Calculated properties

harmonic transition-state theory on optB88-vdW//rev-vdW-DF2 gives surface decomposition of SiI3CH3* to SiI2CH3* + I* on the Si termination of NbSi2(10-12) (remark: the same calculation in rev-vdW-DF2 missed its lab check on barriers; an adsorbed state has a lower form, perhaps behind a barrier) a log10(kf/s⁻¹) at 200 °C of 10.0, a log10(kf/s⁻¹) at 300 °C of 10.4 and a log10(kf/s⁻¹) at 400 °C of 10.7.
DFT-r2SCAN gives an In atom (bonded to 6 O; to 5 O without the defect; 3.92 Å from the defect) at interstitial H (charge -1; as H on metal; nearest metals Zn at 1.6 Å, Zn at 1.7 Å, Zn at 2.5 Å, Zn at 2.9 Å and Zn at 3.1 Å) in amorphous InGaZnO4 with a low mass density of 5.53 g cm⁻³ (remark: such values missed their lab check, which had only other elements; a learned potential made the glass; usually not the lowest form at this charge; includes a lasting rearrangement of the glass; the sign means little, as η is near 1) a C_Q(¹¹⁵In) of -107 MHz and an electric field gradient asymmetry parameter of 0.92.
r²SCAN + Boltzmann transport predicts that fluorite NiSi2(110) with a flat, clean surface (smallest surface unit cell) (remark: this method missed its lab check on pure metals) has a non-specularity 1 − p of electron scattering (0 if specular) of 0.261, a dρ/d(1/t) per surface in the thick-film limit, averaged over transport directions of 6.74 μΩ cm nm, a resistivity increase due to surface scattering times film thickness, per surface, for thick films carrying current along [1-10] of 10.67 μΩ cm nm, a resistivity increase due to surface scattering times film thickness, per surface, for thick films carrying current along [001] of 2.76 μΩ cm nm, a diffuse scattering fraction 1 - p before relaxation (0 for specular scattering) of 0.167 and a (ρ_film − ρ0)·t/2 for a thick film with two identical, totally diffuse surfaces of 25.86 μΩ cm nm.
DFT-r2SCAN predicts that an O atom (bonded to 2 In and 1 Ga; 2.90 Å from the defect) at an O vacancy (charge 0; the missing O was bonded to 3 Ga; nearest metals Ga at 1.5 Å, Ga at 1.7 Å, Ga at 2.5 Å, In at 3.0 Å and Ga at 3.3 Å) in amorphous oxide of In and Ga in the atomic ratio 1:1 (remark: not checked against measurements; a learned potential made the glass; with the core hole its sign may differ) has an initial-state contribution to the O 1s binding energy shift from the average over O atoms in the defect-free film of -0.04 eV and a defect-induced initial-state shift in the O 1s binding energy of the same atom of 0.07 eV.
DFT-r2SCAN gives ZnO (P63mc) with Hf on 1.39% of the Zn sites (5.9×10²⁰ cm⁻³) (periodic array of neutral dopants, at the undoped r2SCAN lattice, no spin-orbit coupling) (remark: not checked against measurements) a Fermi level position above the CBM (pristine host, same electron density, compensating jellium) of 1.222 eV.
DFT-r2SCAN gives an oxygen vacancy in a stack of (001)-oriented monoclinic HfO2 between two Ti3AlC(001) electrodes (3-fold Hf-coordinated site in m-HfO2, 8.7 Å from the electrode's outermost plane at interface 1, 7.5×10¹³ cm⁻²) (remark: one site in one model) a charge state adopted at the electrode's Fermi energy of 0.00 e, a Bader electron transfer from the defect to the electrode of 0.01 and a closest Hf-Hf approach across the vacancy of 3.33 Å.
r²SCAN+rVV10 predicts that a neutral In atom on Al's site in clean (11-20) surface of AlN (A_cell = 1.07 nm²) (remark: its k-points omit Γ, so the gap may be too wide) has a highest occupied level of the slab (with In in the fifth atomic layer, relative to vacuum) of -6.12 eV and a lowest unoccupied level of the slab (with In in the fifth atomic layer, relative to vacuum) of -2.07 eV.
DFT-PBEsol gives tin cluster (n = 2) on a monolayer MoS2 support (minimum-energy configuration found, non-reacted with the surface) (remark: the same calculation in r2SCAN+rVV10 missed its lab check; the program warned about an electronic state) a per-atom atomisation energy of the adsorbed cluster into gas-phase atoms, leaving the clean slab of 2.12 eV.
a collision-limit estimate on ωB97M-V//PBE0-D3(BJ) gives the gas-phase reaction WO2(OH)2 → WO2(OH) + OH (remark: not checked against measurements) an upper bound on log10(k∞/s⁻¹) at 200 °C of -35.0, an upper bound on log10(k∞/s⁻¹) at 300 °C of -25.7 and an upper bound on log10(k∞/s⁻¹) at 400 °C of -19.1.
r²SCAN+rVV10 predicts that the reaction Si-Si + NH3 → Si-NH2 + H-Si of one molecule with one Si-Si bond in a-Si:H (10% H, H12Si108 cell) (at one representative 2.36 Å bond, attacked Si coordinated to 4 Si, leaving Si coordinated to 4 Si at 88°, 102° and 111° to that bond) (remark: this method missed its lab check on reaction energies; a learned potential made the glass; other bonds change too; some cells of the glass have a lower form; the search may have missed a lower form) has a net reaction energy E_rxn (reference: molecule in vacuum and empty glass matrix, negative values favorable) of 2.20 eV.
detailed balance with unit sticking on rev-vdW-DF2 gives Zn(C2H5)(dmap) adsorbed on Cu(111) (dmap: 1-dimethylamino-2-propoxide) (remark: this method missed its lab check on binding energies) a lg(k_des/s⁻¹) at T = 200 °C of 2.4, a lg(k_des/s⁻¹) at T = 300 °C of 5.1 and a lg(k_des/s⁻¹) at T = 400 °C of 6.9.
rev-vdW-DF2 predicts that gaseous CuC5H7N2, the monomer of Cu3(C5H7N2)3 (C5H7N2 has SMILES Cc1cc(C)[n-]n1) (from the crystal with space group P-1, 2 formula units per primitive cell) has an electric dipole moment of 3.91 D.
rev-vdW-DF2//r²SCAN+rVV10 gives the reaction MoCl5 → MoCl4* + Cl* at a full inhibitor layer of methanesulfonic acid (bound by MeSO3H → CH3SO3* + ½ H2; 5.9 per nm²), less one molecule per cell, on bare Mo(110) (1.54 nm² cell) (remark: not checked against measurements; the reference layer relaxed to a lower form) a reaction energy from the separated reactants to the adsorbed products of -0.86 eV.
DFT-r2SCAN gives Al-site B adjacent to H at an interstitial site in w-AlN (charge -1, Cs symmetry, local vibrational mode: the 4th highest of 5, in a phonon gap) (remark: its lab check passed, but had no case like this) a harmonic vibrational frequency shift on substituting ¹⁰B for the defect's ¹¹B of 6.3 cm^-1 and a harmonic ¹⁴N → ¹⁵N isotope shift for an N atom 1.64 Å from the defect B atom of -2.2 cm^-1.
HSE06-D3(BJ)//r²SCAN+rVV10 gives the etch step (*O)SiF3 + HCl(g) → *OH + SiClF3(g) (HCl breaking the last Si-O back bond; once the site has reacted with 1 HF) on F-terminated α-quartz SiO2(0001) (9.7 F/nm²) (A_cell = 1.44 nm²) (remark: one edge is a state of the slab's back) a calculated thin-slab bandgap (before the etch step, surface states included) of 7.74 eV, a highest occupied orbital energy of the initial slab on the absolute vacuum scale of -10.19 eV, an energy of the lowest unoccupied state of the initial slab, referenced to vacuum of -2.46 eV, a calculated E_gap (thin slab, incl. surface states, TS) of 6.59 eV, a calculated E_LUMO − E_HOMO of the reacted thin slab (surface states counted, any gas product removed) of 7.43 eV and a slab HOMO energy vs. vacuum after reaction, with any gas-phase product removed of -9.88 eV.
optB86b-vdW on r²SCAN geometries predicts that dissolved Co in VN (space group P-6m2) (rich limits set by the pure elements or spontaneous vacancies, ignoring other compounds) (remark: the same calculation in r2SCAN missed its lab check) has an equilibrium activation energy Q for diffusion via V vacancies in the V-rich limit, measured from its lowest-energy site of 6.71 eV and an equilibrium Ea for V-vacancy-assisted diffusion from the ground-state site, N-rich of 3.98 eV.
r²SCAN+rVV10 gives CH4 on Cl-terminated Si0.5Ge0.5(100)-(2×1), with one Cl per dimer atom (molecularly adsorbed at 0.82 per nm²) (remark: one random arrangement of the alloy) an energy cost of deforming the surface to its adsorbed geometry of 0.00 eV, an adsorbate strain energy (distortion/interaction analysis) of 0.00 eV, an adsorbate-surface interaction energy E_int at the adsorbed geometry of -0.11 eV, a nonlocal vdW term of the adsorption energy of -0.07 eV, a ΔZPE_ads of 0.02 eV and a maximum harmonic frequency of the adsorbate of 3152 cm^-1.
rev-vdW-DF2 gives Ta substituting for one Si atom at a depth of 4.4 Å in Co/Si-terminated CoSi(100) (remark: this method missed its lab check on pure metals; the clean slab may be magnetic) a Ta-for-Si substitution energy vs. solid tantalum and silicon of 1.25 eV.
r²SCAN-D4//ωB97X-D3(BJ) gives the gas-phase dissociative electron attachment e⁻ + C2H5F → CH3CHF + H⁻ (parent molecule: fluoroethane) (remark: not checked against measurements) a 0 K thermochemical threshold energy of 3.27 eV.
CCSD(T)//ωB97X-D3(BJ) predicts that gaseous Ge2H4 (name: digermene) (remark: not checked against measurements; spin-contaminated) has a first VDE of the corresponding monoanion of 1.84 eV.
DFT-r2SCAN gives the •Ga≡As3 defect near the HfO2/GaAs(110) interface (distance into GaAs from interface 1: 0.9 Å (upper (110) face of GaAs, HfO2 overlayer)) (remark: one site in one model; the same calculation in HSE06 failed its lab check on Si and SiC) a thermodynamic charge-state transition energy (+1/0) from the valence band top of GaAs of 0.72 eV and a thermodynamic charge-state transition energy (0/-1) from the valence band top of GaAs of 0.84 eV.
binary-encounter-Bethe (BEB) theory on Hartree-Fock orbitals with an ωB97M-V threshold gives gaseous AlMe2 (name: dimethylaluminium) (remark: not checked against measurements) a peak value of the total electron ionisation cross-section Q_ion of 9.81 Å² and an E(σ_max) for electron-impact ionization of 62 eV.
CCSD(T)//ωB97X-D3(BJ) predicts that the gas-phase dissociative ionization e⁻ + GeMe(NH2) → Ge(NH2) + CH3⁺ + 2 e⁻ (remark: not checked against measurements) has a 0 K thermochemical threshold energy of 12.55 eV.
r²SCAN+rVV10 predicts that AlN (wurtzite), Mg content 37.5% and Mo content 12.5% of cation sites (fully relaxed, single Al24Mg18Mo6N48 SQS) (remark: an electronic state is unsure) has an effective coordination number of Al of 3.8, an average first-shell bond length of Al of 1.887 Å, an effective coordination number of Mg of 3.8, an average first-shell bond length of Mg of 2.062 Å, an effective coordination number of Mo of 3.8 and an average first-shell bond length of Mo of 1.872 Å.